First-principles data

formula, case, functional, remark, E_form from 0.5 perovskite-type BaZrO3 and 0.5 perovskite-type CaZrO3 [meV per formula unit]
perovskite BaZrO3:Ca (4 Ca_Ba per 8 f.u.), "quasi-random site occupation (one cell), zero-stress geometry", LDA, not checked against measurements; the perovskite cell's tilts and polarity may come from its cation order, 180.9